Simulation summary

SCAN gives Pb2SSe (P3m1, trigonal) (remark: doubtful: it includes the strain energy of another functional's geometry) a formation enthalpy of -0.45 eV/atom.